We ran r2SCAN with spin–orbit coupling on Cl6Rb2TlY in P21/c and found that its valence-band spin splitting is 0.00 meV, its spin-splitting parameter α of the valence band is 0.00 eV Å, its conduction-band spin splitting Δ_c is 0.00 meV and its CB spin-splitting coefficient α is 0.00 eV Å.

We ran r2SCAN with spin–orbit coupling on Sn(PO4)(OH) in P-1 and found that its valence-band spin splitting is 0.00 meV, its spin-splitting parameter α of the valence band is 0.00 eV Å, its conduction-band spin splitting Δ_c is 0.00 meV and its CB spin-splitting coefficient α is 0.00 eV Å.

We ran r2SCAN with spin–orbit coupling on Br2Cs5H3 in C2/m and found that its valence-band spin splitting is 0.00 meV, its spin-splitting parameter α of the valence band is 0.00 eV Å, its conduction-band spin splitting Δ_c is 0.00 meV and its CB spin-splitting coefficient α is 0.00 eV Å.

We ran r2SCAN with spin–orbit coupling on LaVSe4 in P-1 and found that its valence-band spin splitting is 0.00 meV, its spin-splitting parameter α of the valence band is 0.00 eV Å, its conduction-band spin splitting Δ_c is 0.00 meV and its CB spin-splitting coefficient α is 0.00 eV Å.

When InS3YZn in Cmcm is calculated with r2SCAN with spin–orbit coupling, the valence-band spin splitting is 0.00 meV, the spin-splitting parameter α of the valence band is 0.00 eV Å, the conduction-band spin splitting Δ_c is 0.00 meV and the CB spin-splitting coefficient α is 0.00 eV Å.

When In3O3N in R-3m is calculated with r2SCAN with spin–orbit coupling, the valence-band spin splitting is 0.00 meV, the spin-splitting parameter α of the valence band is 0.00 eV Å, the conduction-band spin splitting Δ_c is 0.00 meV and the CB spin-splitting coefficient α is 0.00 eV Å.

When PbBOF3 in P21/c is calculated with r2SCAN with spin–orbit coupling, the valence-band spin splitting is 0.00 meV, the spin-splitting parameter α of the valence band is 0.00 eV Å, the conduction-band spin splitting Δ_c is 0.00 meV and the CB spin-splitting coefficient α is 0.00 eV Å.

When Ba3CrN4 in Pbca is calculated with r2SCAN with spin–orbit coupling, the valence-band spin splitting is 0.00 meV, the spin-splitting parameter α of the valence band is 0.00 eV Å, the conduction-band spin splitting Δ_c is 0.00 meV and the CB spin-splitting coefficient α is 0.00 eV Å.

When C14H12O8S in P-1 is calculated with r2SCAN with spin–orbit coupling, the valence-band spin splitting is 0.00 meV, the spin-splitting parameter α of the valence band is 0.00 eV Å, the conduction-band spin splitting Δ_c is 0.00 meV and the CB spin-splitting coefficient α is 0.00 eV Å.

We ran r2SCAN with spin–orbit coupling on C3H10Cl2N2Pd in Pbcm and found that its valence-band spin splitting is 0.00 meV, its spin-splitting parameter α of the valence band is 0.00 eV Å, its conduction-band spin splitting Δ_c is 0.00 meV and its CB spin-splitting coefficient α is 0.00 eV Å.

We ran r2SCAN with spin–orbit coupling on PdF4 in P212121 and found that its valence-band spin splitting is 8 meV, its spin-splitting parameter α of the valence band is 0.07 eV Å and its conduction-band spin splitting Δ_c is 0.00 meV.

We ran r2SCAN with spin–orbit coupling on C10H14O3Se in P-1 and found that its valence-band spin splitting is 0.00 meV, its spin-splitting parameter α of the valence band is 0.00 eV Å, its conduction-band spin splitting Δ_c is 0.00 meV and its CB spin-splitting coefficient α is 0.00 eV Å.

When La2O2(CN2) in P63/mmc is calculated with r2SCAN with spin–orbit coupling, the valence-band spin splitting is 0.00 meV, the spin-splitting parameter α of the valence band is 0.00 eV Å, the conduction-band spin splitting Δ_c is 0.00 meV and the CB spin-splitting coefficient α is 0.00 eV Å.

When GaMg2N4Nb in Pmn21 is calculated with r2SCAN with spin–orbit coupling, the valence-band spin splitting is 0.00 meV and the conduction-band spin splitting Δ_c is 23 meV.

We ran r2SCAN with spin–orbit coupling on hexalithium uranate in R-3m and found that its valence-band spin splitting is 0.00 meV, its spin-splitting parameter α of the valence band is 0.00 eV Å, its conduction-band spin splitting Δ_c is 0.00 meV and its CB spin-splitting coefficient α is 0.00 eV Å.

When F8SrY2 in C2/m is calculated with r2SCAN with spin–orbit coupling, the valence-band spin splitting is 0.00 meV, the spin-splitting parameter α of the valence band is 0.00 eV Å, the conduction-band spin splitting Δ_c is 0.00 meV and the CB spin-splitting coefficient α is 0.00 eV Å.

When LiTl(SeO4)2 in C2/m is calculated with r2SCAN with spin–orbit coupling, the valence-band spin splitting is 0.00 meV, the spin-splitting parameter α of the valence band is 0.00 eV Å, the conduction-band spin splitting Δ_c is 0.00 meV and the CB spin-splitting coefficient α is 0.00 eV Å.

When KRbS3Sn in P-1 is calculated with r2SCAN with spin–orbit coupling, the valence-band spin splitting is 0.00 meV, the spin-splitting parameter α of the valence band is 0.00 eV Å, the conduction-band spin splitting Δ_c is 0.00 meV and the CB spin-splitting coefficient α is 0.00 eV Å.

We ran r2SCAN with spin–orbit coupling on AlSSi in R-3m and found that its valence-band spin splitting is 0.00 meV, its spin-splitting parameter α of the valence band is 0.00 eV Å, its conduction-band spin splitting Δ_c is 0.00 meV and its CB spin-splitting coefficient α is 0.00 eV Å.

When CaMoO3(SeO3) in P-1 is calculated with r2SCAN with spin–orbit coupling, the valence-band spin splitting is 0.00 meV, the spin-splitting parameter α of the valence band is 0.00 eV Å, the conduction-band spin splitting Δ_c is 0.00 meV and the CB spin-splitting coefficient α is 0.00 eV Å.

When Ce2Cs2Se6Sn in C2/m is calculated with r2SCAN with spin–orbit coupling, the valence-band spin splitting is 0.00 meV, the spin-splitting parameter α of the valence band is 0.00 eV Å, the conduction-band spin splitting Δ_c is 0.00 meV and the CB spin-splitting coefficient α is 0.00 eV Å.

We ran r2SCAN with spin–orbit coupling on calcium zirconate in Cmcm and found that its valence-band spin splitting is 0.00 meV, its spin-splitting parameter α of the valence band is 0.00 eV Å, its conduction-band spin splitting Δ_c is 0.00 meV and its CB spin-splitting coefficient α is 0.00 eV Å.

When K3NiH5 in P4/mbm is calculated with r2SCAN with spin–orbit coupling, the valence-band spin splitting is 0.00 meV, the spin-splitting parameter α of the valence band is 0.00 eV Å, the conduction-band spin splitting Δ_c is 0.00 meV and the CB spin-splitting coefficient α is 0.00 eV Å.

When CaLaMgNbO6 in Cm is calculated with r2SCAN with spin–orbit coupling, the valence-band spin splitting is 1 meV and the conduction-band spin splitting Δ_c is 0.00 meV.